First-principles data

Crystal, Symmetry, System, Method, Remark, Result
antipolar orthorhombic (Pbca) ZrO2 doped with 6.25 cat.% Ti, -, "epitaxially strained to the (001) plane of the polar phase at -1% biaxial strain, in its own lowest-energy orientation, single Zr30Ti2O64 SQS", r2SCAN, not checked against measurements, energy above the polar Pca2_1 film -11.5 meV per formula unit
"180° domain wall parallel to (11-20) in AlN (wurtzite, P6_3mc)", -, "armchair IDB, ε11 = ε22 = -3% (3 = polar axis)", LDA on r²SCAN+rVV10 geometries, not checked against measurements, "domain-wall energy 360.9 mJ/m²; Ea for one-step motion of the whole domain wall, per unit area 407.1 mJ/m²"
transfer of one CH3CH(CH2)CH3 ligand from adsorbed Al(CH3CH(CH2)CH3)2 to the Al/Ir-terminated IrAl(110) surface to leave adsorbed Al(CH3CH(CH2)CH3), -, -, rev-vdW-DF2, -, "TS Al···C distance (bond cleavage) 2.69 angstrom; absolute value of the transition-state imaginary frequency, frozen slab 136 cm^-1; transition-state net Bader charge of the adsorbate 0.59 e; ZPE correction to the forward barrier 0.01 eV"
O vacancy filled by one H in amorphous In2O3, -, "q = +1, H–In = 1.89 and 1.98 Å, nearest O at 2.74 Å from H", r2SCAN, a learned potential made the glass; this method's wavenumbers just missed their lab check, highest harmonic wavenumber of H 1447 cm^-1; net Bader charge of H -0.47 e
Heusler ScCu2In, -, -, LAK, not checked against measurements, "product of bulk resistivity and electron mean free path, ρ₀λ, for constant mean free path 14.0 ×10⁻¹⁶ Ω m²"
Nb(CH2) adsorbed on the Si-terminated NbSi2(10-12) surface, -, -, r²SCAN+rVV10//rev-vdW-DF2, the same calculation in rev-vdW-DF2 missed its lab check, formation energy referenced to solid Nb and gas-phase CH4 and H2 0.53 eV
"Si(OH)3(OS(O)2(OH)) → Si(OH)3(OP(O)(OH)2) step in water (H3PO4 consumed, H2SO4 produced)", -, "solutes in molecular (undissociated) form, 1 M in pure water, implicit solvation only", ωB97M-V/SMD//B3LYP-D4, checked against only a few measurements, change in Gibbs energy on reaction at 25 °C -7.0 kJ/mol; ΔE_elec of reaction -8.0 kJ/mol
gaseous i-C4H10, -, name: isobutane, binary-encounter-Bethe (BEB) theory on Hartree-Fock orbitals with an ωB97M-V threshold, not checked against measurements, "kiz (Maxwellian, Te = 2 eV) 1.2e-16 m³/s; kiz (Maxwellian, Te = 3 eV) 1.4e-15 m³/s; kiz (Maxwellian, Te = 5 eV) 1.1e-14 m³/s; kiz (Maxwellian, Te = 10 eV) 6.9e-14 m³/s"
cubic RuAl, "Pm-3m, no. 221", "free-standing (110) slab, 1.9 nm thick,, thickness: 9 atomic layers, adsorbate: F (ordered, top side only), coverage: 7.9 atoms/nm²", r2SCAN, "not checked against measurements; for the clean film: magnetic here, unlike the bulk, perhaps spuriously", "E_ads per F atom (vs. ½ F2, negative = exothermic, ZPE excluded) -3.74 eV"
splitting of the silicon–hydrogen bond of Si(GeH3)3–H (a cluster mimicking SiGe) by the OH⁻ anion in water, -, "3 extra explicit H2O, [etchant] = 1 M, associative pathway", B3LYP-D4/C-PCM, this method missed its lab check, G(top) − G(bottom) at 25 °C for the two points that set the ωB97M-V barrier 101.6 kJ/mol
gas-phase dissociative electron attachment e⁻ + SiEtCl → SiEt⁻ + Cl, -, -, PBE0-D3(BJ)//ωB97X-D3(BJ), not checked against measurements, 0 K thermochemical limit for the reaction 3.53 eV
polar orthorhombic Hf0.5Zr0.5O2 (space group 29) with cation-site Y at 6.25% and compensating O vacancies on 1.56% of the O sublattice, -, "(001)-oriented film at -2% biaxial strain, single Hf15Zr15Y2O63 special quasirandom structure", r²SCAN+rVV10, not checked against measurements, cell length a 5.157 angstrom; unit-cell parameter b 4.954 angstrom; c lattice parameter 5.161 angstrom
CH3I adsorbed on the Si-terminated CoSi2(111) surface, -, -, detailed balance with unit sticking on rev-vdW-DF2, this method missed its lab check on binding energies, log10(kd/s⁻¹) for desorption at 200 °C 10.9; log10(kd/s⁻¹) for desorption at 300 °C 11.6; log10(kd/s⁻¹) for desorption at 400 °C 12.0
"Al replacing Ga, plus added H, near the interface of an amorphous Al2O3 layer on amorphous InGaZnO4", -, "in the amorphous InGaZnO4, 6.3 Å away from interface 1", HSE06, one site in one model; includes a wider rearrangement of the stack; not checked against measurements, "binding energy of H relative to a free H atom (positive if bound), Fermi level at the VBM of amorphous InGaZnO4 5.74 eV; binding energy of H relative to a free H atom (positive if bound), Fermi level at midgap of amorphous InGaZnO4 4.43 eV; energy released on binding a free H atom, with the Fermi level at the conduction-band minimum of amorphous InGaZnO4 3.12 eV"
amorphous InGaZnO_x (In/Ga/Zn molar ratio 1/3/6), -, "O atom (bonded to 2 Ga and 1 Zn; to 3 Ga and 1 Zn without the defect; 2.08 Å from the defect) at an O vacancy (charge 0; the missing O was bonded to 2 Ga and 1 Zn; nearest metals Ga at 1.3 Å, Ga at 1.7 Å, Zn at 2.3 Å, Ga at 3.1 Å and Zn at 3.1 Å)", r2SCAN, not checked against measurements; a learned potential made the glass; with the core hole its sign may differ, "O 1s binding energy shift without final-state effects, relative to the O average in the defect-free film 0.23 eV; O 1s binding energy shift without final-state effects, relative to the same atom in the absence of the defect 0.12 eV"
zinc-blende GaAs, F-43m, "interstitial Fe, neutral, 2 unpaired electrons", HSE06, -, onsite force constant Φii of the iron atom along any direction 3.3 eV/Å²